DFT results

barium silver scandium oxide (Ba2AgScO4) in P4/mmm by hybrid DFT (HSE06) => calculated electronic band gap 3.15 eV
TaCu3Po4 in P3m1 by DFT (r2SCAN) => density 9.56 g/cm^3, E_compound − E_competing phases 283 meV atom⁻¹, cohesive energy of the solid 3.33 eV/atom, electronic DOS g(EF) 0.49 per eV per atom
technetium silicide (TcSi) in P-6m2, spin-orbit: if heavy by DFT (r2SCAN) => 300 K resistivity of 8-nm-wide square nanowires from r2SCAN, corrected for spin-orbit interaction where applicable 21.1 uOhm cm
bismuth nickel oxide (Bi4Ni4O11) in Pnma by r²SCAN+U => total magnetic moment per atom 0.00 μ_B/atom